DFT results

Task: estimate the ωB97X-D3(BJ) result for gaseous GeHMeCl2⁺ (doublet, cation of: dichloro(methyl)germane).
Answer: zero-point energy 1.297 eV, minimum harmonic frequency ω_min 107 cm^-1 and harmonic wavenumber of the highest-frequency mode 3193 cm^-1

Task: estimate the hybrid DFT (HSE06) result for Co at a substitutional site (CoSi) in Si (silicon) (charge -2, spin 3/2, about Td symmetry, nucleus: Si with 4 Si at 2.35 to 2.36 Å, 7.71 Å from the atom with the most spin, mean of 12 alike) (remark: sensitive to the k-mesh).
Answer: ∫(ρ↑ − ρ↓) dV over the atom's Voronoi cell 0.004 electrons and p contribution to the site's PAW-sphere spin magnetisation 0.002 electrons